DFT results

Within PBEsol, the B step edge (close-packed, triangular microfacet) on the (111) face of CoSi<sub>2</sub> (fluorite structure, unreconstructed, terraces terminated by a complete Si-Co-Si trilayer, single-layer step, from vicinal (331) with terrace width 7.6 Å, third most stable edge termination in PBEsol at mid-range chemical potentials, lowest-coordinated atom 4-fold Co, Si deficit of 1 per period relative to bulk plus terraces, for the 7-fold coordinated Si atom (2.76 Å cutoff)) is found to have an atomic shift from the bulk-truncated position perpendicular to the vicinal plane (positive toward the vacuum) of -0.05 Å and a mean bond-length relaxation (d − d<sub>bulk</sub>)/d<sub>bulk</sub> of 0.6 %.